DFT results

At the rev-vdW-DF2 level, the reaction HCOOH* → HCOO* + H* on Ir(111) precovered with 3.9 CO per nm² (1.03 nm² cell) shows an oxygen-hydrogen distance in the activated complex (bond being broken) of 1.49 angstrom, an imaginary frequency of the transition state (magnitude, rigid slab) of 437 cm^-1, a net Bader charge of the adsorbate at the transition state of -0.29 e and a ZPE correction to the forward barrier of -0.18 eV. According to rev-vdW-DF2, the dissociation of adsorbed H$_{2}$O into adsorbed OH and H on Rh(111) at an EtCp precoverage of 1.9 nm⁻² (1.57 nm² surface supercell) has an oxygen-hydrogen distance in the activated complex (bond being broken) of 1.53 angstrom, an imaginary frequency of the transition state (magnitude, rigid slab) of 528 cm^-1, a net Bader charge of the adsorbate at the transition state of -0.32 e and a ZPE correction to the forward barrier of -0.16 eV.